Computed values

A thin film exposing the (010) face of RhCu<sub>5</sub> (about 7 Å thick, with Ag for the outermost Cu) was studied in GGA-PBEsol, where its work function equals 4.69 eV.
The (001) facet of tetragonal CaRu<sub>4</sub>Ge<sub>6</sub> in I-42m, No. 121 (9.1 Å film) was studied in vdW-DF3-opt1 (remark: doubtful), where its work function equals 4.94 eV.